Calculated properties

With r2SCAN, we obtain for YSc4Hf (Amm2, #38) a fractional change in magnetic moment per fractional change in volume of 1.17 and a bulk modulus under hydrostatic loading of 58.1 GPa.
Calculations on SrMnN3 (Cmcm) with r2SCAN yield a fractional change in magnetic moment per fractional change in volume of 2.31 and a bulk modulus under hydrostatic loading of 91.6 GPa.
Calculations on FeRu4Al3 (P4/mmm, #123) with r2SCAN yield a fractional change in magnetic moment per fractional change in volume of 1.00 and a bulk modulus under hydrostatic loading of 226 GPa.
With r2SCAN, we obtain for BaCaMg (Imma, #74) a fractional change in magnetic moment per fractional change in volume of -0.02 and a bulk modulus under hydrostatic loading of 16.3 GPa.